PBEsol predicts that TaMo2C2 (R-3m) has an energy of formation of -0.3 eV/atom.
r²SCAN gives IrWO$_4$ (Cmmm) (+0.5% biaxial strain in the (100) plane) a volume of 11 Å³/atom.